Calculated properties

non-crystalline Ga2O3, O atom (bonded to 3 Ga; 2.74 Å from the defect) at an O vacancy (charge +2; the missing O was bonded to 3 Ga; nearest metals Ga at 1.6 Å, Ga at 2.5 Å, Ga at 2.7 Å, Ga at 3.2 Å and Ga at 3.3 Å) | LAK on r2SCAN geometries (remark: such values missed their lab check; a learned potential made the glass) | ¹⁷O C_Q: 2.40 MHz